DFT results

Crystal	System	Functional	Remark	Result
hydroxylated α-cristobalite SiO2(101) (single silanols, 4.9 OH/nm²)	band of the bend of CH bonded to two C and Ir (the 2nd highest in wavenumber of 8 such; 2 modes per cell) at the reacting site after the step O-H* + Ir(EtCp)(cod) → O-Ir(cod)* + EtCpH (cod = 1,5-cyclooctadiene), A_cell = 1.6 nm²	GGA-PBEsol	such values missed their lab check in r2SCAN+rVV10; another conformer than in r2SCAN+rVV10; the product may have lower forms	intensity-weighted centroid of the harmonic frequencies 1322 cm-1
Si(100)-(2×1), with one OH and one H on each dimer, and every OH on the same side of the row	band of the bend of OH bonded to Si (mixed with the Si-O stretch of OH bonded to Si; 3 modes per cell) at the reacting site before the step O-H* + HfCl4 → O-HfCl3* + HCl, 1.2 nm² cell	GGA-PBEsol	-	intensity-weighted centroid of the harmonic frequencies 885 cm-1
hydroxylated monoclinic HfO2(-111) with terminal and bridging OH densities of 2.3 and 2.3 nm⁻² respectively	band of the Al-O stretch of OH bonded to Al and Hf (mixed with the bend of OH bonded to Al and Hf; one mode per cell) at the reacting site after the step O-H* + AlMe3 → O-AlMe2* + CH4, A_cell = 1.3 nm²	rev-vdW-DF2	such values missed their lab check in r2SCAN+rVV10; the product may have lower forms	harmonic wavenumber 580 cm-1
GaN(10-10) (bare)	band of the symmetric Si-C stretch of CH3 bonded to Si (one mode per cell) at the reacting site after the step SiMe3(NMe2) → SiMe3* + NMe2*, A_cell = 1.0 nm²	rev-vdW-DF2	the product may have lower forms	harmonic wavenumber 601 cm-1
β-Si3N4(0001) with 6.0 NH2 and 6.0 NH per nm²	band of the antisymmetric C-H stretch of CH3 bonded to N (the higher in wavenumber of 2 such; one mode per cell) at the reacting site before the step N-Hf(NH2)(NEtMe)2* + NH3 → N-Hf(NH2)2(NEtMe)* + HNEtMe (earlier: Hf(NEtMe)4 binds at N-H and loses NEtMe as HNEtMe, then NH3 replaces the grafted group's NEtMe with NH2, releasing HNEtMe), 1.5 nm² cell	rev-vdW-DF2	such values missed their lab check in r2SCAN+rVV10	harmonic wavenumber 2988 cm-1